compound  system  method  remark  free-surface segregation energy (interstitial, bulk IrAl reference, solute on the TaN fracture face, negative = binding) [eV]
interstitial B at the IrAl(110)/Ta-terminated WC-type TaN(0001) interface  one solute atom per 1.14 nm², matched at 9:16 surface cells, rotated by 5.9°, TaN strained by -0.4% and -4.2%  r2SCAN  not checked against measurements; an idealized interface, with no sites tried inside the TaN; the host has moments that may be an artifact; the conductor would break within itself first  -4.21